NiThSi2 [Cmcm, orthorhombic] was studied in r2SCAN meta-GGA, where its net magnetization equals 0.00 μB/atom.